Calculated properties

At the LAK on r²SCAN geometries level, an O atom (bonded to 1 In and 2 Ga; 3.30 Å from the defect) at an O vacancy holding two H (charge 0; as two H on metals; the missing O was bonded to 2 In and 2 Ga; nearest metals Ga at 1.8 Å, In at 2.1 Å, Ga at 2.4 Å, In at 2.5 Å and In at 3.6 Å) in a-InGaZnO4 (cooling rate 270 K/ps) (remark: such values missed their lab check; a learned potential made the glass) shows a quadrupole coupling C_Q of ¹⁷O of 5.55 MHz.